Simulation summary

Task: estimate the r²SCAN+rVV10 result for SnSiO4 (Cmmm) (+0.5% biaxial strain in the (010) plane).
Answer: harmonic mean of the directional hole effective masses 1.349 m_0, ΔE vs. the undeformed cell 1.095 meV per atom and average in-plane stress (σxx + σyy)/2 (tensile > 0) 3.956 GPa

Q: What does GLLB-SC give for KScHf2O6 (Amm2)?
A: The harmonic mean of the directional hole effective masses is 2.113 m_0.

Task: estimate the r2SCAN result for LaSc5Al2O12 (Cm, no. 8) (remark: doubtful).
Answer: harmonic mean of the directional hole effective masses 2.353 m_0

Q: What does r2SCAN give for InGaS2 (P-6m2, no. 187)?
A: The harmonic mean of the directional hole effective masses is 0.406 m_0.

Task: estimate the PBEsol result for Mg4GeSnO8 (P2/m, no. 10) (keeping the Mg4HfSnO8 lattice).
Answer: harmonic mean of the directional hole effective masses 1.783 m_0

Q: What does LDA give for Zn2SSe (P-4m2, no. 115)?
A: The harmonic mean of the directional hole effective masses is 0.277 m_0.

Task: estimate the vdW-DF-cx result for GeSi2 (Cm, no. 8) (at a pressure of 6 GPa) (remark: doubtful: the gap is so narrow that the bands may be inverted).
Answer: harmonic mean of the directional hole effective masses 0.216 m_0

Task: estimate the WC result for cubic barium metatitanate (under biaxial strain of +3% in the (001) plane) (remark: doubtful).
Answer: harmonic mean of the directional hole effective masses 1.221 m_0

Q: What does PBEsol give for PbCdTe2 (P3m1, no. 156) (remark: doubtful)?
A: The harmonic mean of the directional hole effective masses is 0.436 m_0.

Task: estimate the r2SCAN result for Zn3S2Se (P3m1, no. 156).
Answer: harmonic mean of the directional hole effective masses 0.428 m_0

Q: What does r2SCAN give for In2GaAlN4 (Pm, no. 6) (uniaxial strain ∥ [010]: +2%)?
A: The harmonic mean of the directional hole effective masses is 0.379 m_0, the ΔE vs. the undeformed cell is 3.271 meV per atom and the stress along the uniaxial loading direction (positive for tension) is 4.019 GPa.

Q: What does LDA give for SnZnSSe (R3m, no. 160) (remark: doubtful: the gap is so narrow that the bands may be inverted)?
A: The harmonic mean of the directional hole effective masses is 0.167 m_0.

Task: estimate the PBEsol result for cadmium monosulfide (CdS) (Cmc2_1, no. 36).
Answer: harmonic mean of the directional hole effective masses 0.315 m_0
Experimentally, CdS (P63mc) has a hole mass of 0.8 m_e (300 K).

Q: What does LDA give for Hf5SiN8 (R-3m, no. 166) (remark: doubtful)?
A: The harmonic mean of the directional hole effective masses is 0.607 m_0.

Task: estimate the PBE result for MgSiO3 (R3c) (-1.2% biaxial strain in the (0001) plane).
Answer: harmonic mean of the directional hole effective masses 1.732 m_0, ΔE vs. the undeformed cell 4.554 meV per atom and average in-plane stress (σxx + σyy)/2 (tensile > 0) -6.758 GPa

Q: What does LDA (VWN) give for KBiTi2O6 (Fm-3m) (remark: doubtful)?
A: The harmonic mean of the directional hole effective masses is 1.375 m_0.